* PtZn3 (Pmmn), (201) surface: r²SCAN WF 4.57 eV
* orthorhombic As1 Ni2 Sn1(010) slab (Pbcm), NSP calculation: r2SCAN+rVV10 WF 4.82 eV
* orthorhombic RhGe (rhodium germanide) (Pnma), (010) facet: r²SCAN WF 4.61 eV
* tetragonal Fe1 Mn2 Pt5(112) slab (P4/mmm): r²SCAN WF 5.02 eV
* tetragonal FeB (iron monoboride) (I4<sub>1</sub>/amd), (112) facet: r²SCAN WF 5.03 eV [observed: FeB (Pnma): work function = 3.6 eV]
* tetragonal Ni2 Pd2 Pt5(001) slab (I4/mmm): r²SCAN WF 5.03 eV
* monoclinic Ca3 Cs1 Pt1(100) slab (P2<sub>1</sub>/c): r²SCAN WF 2.02 eV
* MgRhIn2 (Cmcm), (021) surface: r²SCAN WF 3.32 eV